DFT results

Compound, Space group, Case, Theory, Remark, Result
hexagonal CuTe, P6₃/mmc, -, SCAN, -, density of states within about 0.4 eV of the Fermi level 0.315 states/eV per atom
rhombohedral ZnAl₂P₂I₂, R3m, at 4 GPa, rVV10, -, density of states within about 0.4 eV of the Fermi level 0.355 states/eV per atom
tetragonal W₂Mo₂GeSi₇, P4mm, -2.4% biaxial strain in the (001) plane, PBE, -, "density of states within about 0.4 eV of the Fermi level 0.158 states/eV per atom; energy relative to the unstrained cell 24.68 meV/atom; mean in-plane stress, positive in tension -12.22 GPa"
MoSi7C8, R3m, at 2 GPa, PBE, -, density of states within about 0.4 eV of the Fermi level 0.144 states/eV per atom
orthorhombic Pb₂Si₂CGe₃, Cmm2, on the lattice of Sn2Si2CGe3, LDA, -, density of states within about 0.4 eV of the Fermi level 0.080 states/eV per atom
orthorhombic W₃VS₈, Pmm2, +2.4% shear strain between [001] and [100], GFN1-xTB (tight binding), -, density of states within about 0.4 eV of the Fermi level 0.383 states/eV per atom; energy relative to the unstrained cell 1.960 meV/atom; shear stress 1.577 GPa
AuGaSTe, Aem2, -, MS2, -, density of states within about 0.4 eV of the Fermi level 0.117 states/eV per atom
AgRu, P-6m2, -, r2SCAN+rVV10, -, density of states within about 0.4 eV of the Fermi level 1.275 states/eV per atom
MnGa4, Im-3m, -, PBE, doubtful, density of states within about 0.4 eV of the Fermi level 0.351 states/eV per atom
tetragonal Ba₂AuInCl₈, P4mm, -, PBE+D4, -, density of states within about 0.4 eV of the Fermi level 0.116 states/eV per atom
As4SeS, P-3m1, -, r2SCAN+rVV10, -, density of states within about 0.4 eV of the Fermi level 0.369 states/eV per atom
tetragonal AuIn₃, P4₂/mnm, -, LDA, -, density of states within about 0.4 eV of the Fermi level 0.416 states/eV per atom